Computed values

Calculations on In₄Sb₃P (space group P-43m) with PBEsol yield an energy of formation of -0.1 eV/atom.

With r2SCAN, we obtain for a neutral C vacancy (site 2 of 4) in Zr2Ta5C7 (space group C2/m) (28-atom cell) a density of states within about 0.4 eV of the Fermi level of 0.293 states/eV per atom.

Calculations on the (0 1 0) surface of tin silicide SnSi₃ (space group Fmm2) (H-terminated 19.3 Å slab) with rSCAN yield an electron affinity of 3.9 eV.

With HSE06@PBE, we obtain for the (1 0 0) surface of monoclinic Ga₂O₃ (6.1 Å thick layer) an ionization energy of 8.4 eV.

With PBE, we obtain for SiGe3C4 (space group P-43m) a volume of 12 Å³/atom.

With r²SCAN+D3(BJ), we obtain for the (11-20) surface of indium gallium arsenide In₂Ga₃As₅ (space group R3m) (8.2 Å thick layer) an ionization energy of 5.2 eV.

Calculations on the (0 1 0) surface of indium gallium aluminum nitride In₂GaAlN₄ (space group Cm) (8.4 Å thick layer) with PBE+D4 (remark: doubtful: it includes the strain energy of another functional's geometry) yield a surface energy of 1.8 J/m2.

Calculations on the Ag_Mg defect (site 2 of 2) in Mg-Al-Sn compound Mg₆AlSn (space group P-6m2) (1 of 18 replaced) with SevenNet-0 (machine-learned potential) yield a substitution energy of -0.2 eV.

With PBE, we obtain for Sb substituting for Ti in TiSi2O6 (space group C222) (1 in 4) a lattice constant a of 5.195 Å, a lattice constant b of 9.551 Å, a lattice constant c of 5.878 Å, a mean distance from the doped site to its 4 nearest neighbours of 2.001 Å and a change in volume per atom of 1.338 %.

With PBEsol, we obtain for the nickel boride Ni₂B (space group I4/mcm) a density of states within about 0.4 eV of the Fermi level of 0.650 states/eV per atom.

Calculations on the (0 0 1) surface of barium copper oxide Ba₂CuO₃ (space group Immm) (13.0 Å thick layer) with PET-OMat-S (machine-learned potential) yield a surface energy of 0.4 J/m2.

With LDA, we obtain for the (110) surface of NaTlGeF6 (space group F-43m) (11.7 Å film) an electron affinity of 2.8 eV.

Calculations on zinc-blende BSb with PBEsol (remark: doubtful) yield a static permittivity of 12.

Calculations on the Sb_Se defect in copper tantalum selenide Cu₃TaSe₄ (space group P-43m) (1 of 16 replaced) with PBEsol yield a lattice constant a of 5.607 Å, a mean distance from the doped site to its 4 nearest neighbours of 2.602 Å and a change in volume per atom of 0.716 %.

Calculations on a (11-20) film of AsP (about 9 Å thick, with Ge for the outermost As) with r2SCAN yield a work function of 4.9 eV.

Calculations on the (100) surface of Ga2Al3Sb5 (space group C2) (9.7 Å film) with PBE (remark: doubtful: it includes the strain energy of another functional's geometry) yield a surface energy of 0.8 J/m2.